DFT results

Q: What does r2SCAN give for a neutral H interstitial in Cu3P2O8 [R3] (26-atom cell) (remark: not the ground state)?
A: The total magnetic moment per cell is 5 μB and the largest atomic spin magnetic moment is 0.639 μB.

Task: estimate the PBEsol result for Sn substituting for As in CuCoAs [P4/nmm] (1 in 8) (remark: doubtful).
Answer: total magnetic moment per cell 0.000 μB